First-principles data

Ni at the Σ5 (001) twist grain boundary in bcc Mo, one solute atom per 0.99 nm²
functional: r2SCAN meta-GGA
remark: this method missed its lab check
impurity segregation energy from substitutional solution in bulk molybdenum, energetically most favourable site (negative if bound): -1.27 eV

Ru segregant at the Ta-terminated Mo(110)/WC-type TaN(0001) coincidence interface, one solute atom per 1.05 nm², matched at 15:14 surface cells, rotated by 0.4°, TaN strained by 1.4% and -0.7%
functional: RPBE
remark: not checked against measurements; an idealized interface, with no sites tried inside the TaN
impurity segregation energy from substitutional solution in bulk molybdenum, energetically most favourable site (negative if bound): -0.56 eV